formula & space group & functional & σ$_{SH}$ (r2SCAN) [ħ/e S/cm] & collinear spin Hall conductivity from r2SCAN with spins parallel to the spin current [ħ/e S/cm] \\
\hline
TlRuV$_{6}$ & Pm$\bar{3}$ & r2SCAN, intrinsic part, bands filled at 300 K & -193 & 3 \\
Ni$_{4}$La$_{3}$ & Cmcm & r2SCAN, intrinsic part, bands filled at 300 K & 97 & 42 \\